Calculated properties

* KScSe₂ (space group P3̄m1): DFT (PBEsol) (remark: without LO-TO splitting) ω_max(Γ) 284 1/cm
* BaPbTi₂O₆ (space group Pmm2): DFT (PBEsol) (remark: without LO-TO splitting) ω_max(Γ) 677 1/cm
* GaAl₃N₃As (space group P3m1), -2.4% (0001) biaxial strain: PET-OMAD-S (machine-learned potential) (remark: without LO-TO splitting) ω_max(Γ) 698 1/cm
* ZrWPtS₆ (space group P3m1): r2SCAN+rVV10 (remark: without LO-TO splitting) ω_max(Γ) 382 1/cm
* NbRuRhCu (space group Pmmm): HSEsol (remark: without LO-TO splitting) ω_max(Γ) 245 1/cm
* NiCo2GeSi2 (space group P4mm), on the lattice of RuCo2GeSi2: r2SCAN meta-GGA (remark: without LO-TO splitting) ω_max(Γ) 399 1/cm
* Hf₂N₂Se (space group P3̄m1): DFT (PBEsol) (remark: without LO-TO splitting) ω_max(Γ) 600 1/cm
* Sn₃Si₂Ge (space group Imm2), -1% (001) biaxial strain: HSE06 hybrid DFT (remark: without LO-TO splitting) ω_max(Γ) 397 1/cm
* TlInZnSiTe₄ (space group I222), +1.5% axial strain along [100] at fixed cross-section: HISS (remark: without LO-TO splitting) ω_max(Γ) 371 1/cm
* CaNiAuSi₂ (space group I4̄m2): HSE06 hybrid DFT (remark: without LO-TO splitting) ω_max(Γ) 395 1/cm
* Mn₄Rh₄BiSb₃ (space group P4̄3m): DFT (PBEsol) (remark: without LO-TO splitting) ω_max(Γ) 225 1/cm
* Rb₂CaMgF₆ (space group Fm3̄m), P = 4.5 GPa: SevenNet-0+D3(BJ) (machine-learned potential) (remark: without LO-TO splitting) ω_max(Γ) 516 1/cm